Crystal & Space group & System & Method & Remark & Result \\
\hline
SnGe2SiO8 & P2/m & -0.5% biaxial strain in the (001) plane & GGA-PBEsol & without LO-TO splitting & ω$_{max}$(Γ) 848 cm⁻¹ \\
copper(I) sulfate & - & free-standing 2D crystal & PBE+D3(BJ)-ATM & - & calculated energy band gap 2.10 eV \\